Computed values

* α-AlF$_3$ (11-20) surface, reaction Al* + 3 F* + 2 SiI4(g) → Al vacancy + AlFI2(g) + 2 SiFI3(g) at a top Al atom (originally bonded to 5 F), 1.39 nm^2 surface supercell: r²SCAN+rVV10 (remark: this method missed its lab check on which materials etch) overall reaction energy per removed atom 3.78 eV
* amorphous In-Ga oxide (In:Ga = 2:1), O atom (neighbours Ga at 1.86 Å (which has 4 O), In at 2.17 Å (5 O), In at 2.22 Å (7 O), In at 2.41 Å (7 O)), defect-free, quenched sample 4, 1 eV broadening, energy scale calibrated to ZnO's measured peak: LAK with a full core hole on r²SCAN geometries (remark: not checked against measurements; a learned potential made the glass) O K-edge XANES peak height (absolute cross section, peak 1 of 2) 1.15 Mb, σ$_{peak}$ (O K-edge, 2nd of 2 peaks) 1.01 Mb
* quartz (SiO$_2$) [P3$_2$21], Hf$_\text{Si}$–S$_\text{O}$, charge +3, spin 1/2, about C1 symmetry, nucleus: Si with 3 O at 1.59 Å and 1 S at 2.34 Å, 2.34 Å from the atom with the most spin: r²SCAN on HSE06 geometries (remark: the isotropic part lacks core polarization) ²⁹Si Fermi contact term 23.8 MHz, axial component b of the ²⁹Si hyperfine tensor (A∥ = a + 2b) 0.93 MHz
* sandwich of non-crystalline ZrO$_2$ between TiN(001) slabs (oxygen content raised by 5.2 atoms per nm²), O atom (bonded to 1 Ti at 1.97 Å and 2 Zr at 2.09 to 2.10 Å; 0.4 Å from the defect's centre; 2.0 Å into the amorphous ZrO2 from the electrode's outer plane) at an O vacancy (2.0 Å into the amorphous ZrO2 from the electrode's outer plane) in a stack: r2SCAN meta-GGA (remark: one small model of the interface; includes a wider rearrangement of the stack; atoms move off their sites; the defect has rebonded away from its first site) Bader partial charge q of oxygen (ground state) -1.32 e, electron gain Δn at the core-hole site (bands within ~1 eV of E$_F$) 0.00
* Nb(CH$_3$)$_3$Cl$_2$_ad → Nb(CH$_3$)$_2$Cl$_2$_ad + CH$_3$_ad on H-precovered NbSi$_2$(10-12) (Si-term., 9.8 H_ad/nm²), cell cross-section 1.53 nm^2: RPBE//rev-vdW-DF2 (remark: the layer rearranges into a higher form than its reference, and a lower one may exist; the reactant is unbound in this method, so this means little) reaction barrier measured from the adsorbed reactant 0.12 eV
* 4H-SiC, Cu$_\text{Si}$ defect, 4H polytype, Si(h) site, q = -2, 1 unpaired electron, no phonon-carrier scattering, defect concentration 1×10²⁰ cm⁻³, directionally averaged: HSE06 (partly with r²SCAN force constants) + T-matrix and Boltzmann transport (remark: the same calculation in r2SCAN missed its lab check on dopants that give free carriers; the defect's scattering is probably a little low; leaves out scattering by the defect's spin or reorientation; rough, as its electronic state depends on the k-points) lattice thermal conductivity at 300 K with defect scattering from force-constant changes only 185 W m⁻¹ K⁻¹
* zinc-blende GaP [F-43m], Be on Ga's site, in the growth that favours it most, with chemical potentials relative to the elements of -0.23 eV for Be and -0.56 eV for Ga: r²SCAN with HSE06 band edges + a hydrogenic model with r²SCAN's band mass (remark: not checked against measurements) formation energy (charge 0, Fermi level at VBM) 0.89 eV
* Al$_7$BN$_8$ [Cm], Ce$_\text{Al}$ defect, chemically ordered alloy, 4b position with a first shell of 4 N at a mean radius of 1.90 Å, growth most favourable to this defect, μ − μ$_{element}$ = -1.63 eV for Ce and -1.45 eV for Al: r²SCAN with HSE06 band edges (remark: the host itself is unstable; the chemical potentials are unsure; not converged with the cell's size; not checked against measurements) formation energy with the Fermi level at midgap 2.36 eV
* h-BN, Al$_\text{B}$–Si$_\text{B}$, at the measured lattice, charge 0, spin 1/2, about C1 symmetry, nucleus: Al with 4 N at 1.75 to 2.07 Å, part of the defect, 2.78 Å from the atom with the most spin: DD-PBE0 on HSE06 geometries ²⁷Al nuclear quadrupole coupling constant (NQCC) 18.2 MHz, Voronoi spin population of the atom 0.002 electrons
* clean monoclinic HfO$_2$(-111) slab, surface O atom (bonded to 3 Hf, and to Si of the adsorbate; 0.5 Å below the adsorbate-free surface's top heavy atom) beside intact adsorbed SiH2(NHtBu)2, adsorption density 0.76 nm⁻²: r²SCAN on r²SCAN+rVV10 geometries (remark: at best metastable, as a reacted form is lower) ground-state partial charge on O from Bader analysis -1.49 e, Q$_{Bader}$ of O (final state, incl. core-hole charge) -0.91 e
* a-InZnO (In:Zn = 5:1), H atom (neighbours In at 1.77 Å (which has 5 O), Zn at 1.85 Å (4 O); nearest O at 2.27 and 2.48 Å) at interstitial H (charge -1; as H on metal; nearest metals In at 1.8 Å, Zn at 1.9 Å, In at 2.8 Å, Zn at 2.9 Å and In at 2.9 Å): HSE06 on r²SCAN geometries (remark: such values missed their lab check, which had only other elements; a learned potential made the glass; usually not the lowest form at this charge) C_Q(²H) 0.075 MHz, EFG asymmetry parameter η 0.02
* F-decorated V_N near the interface of h-BN on 1L WSe$_2$, 1.9 Å into the h-BN from interface 1: HISS (remark: one site in one model; includes a wider rearrangement of the stack; not checked against measurements) binding energy of F relative to a free F atom (positive if bound), charge state +1 before and after binding 4.06 eV, energy released on binding a free F atom, Fermi level at the valence band maximum of monolayer WSe$_2$ 4.60 eV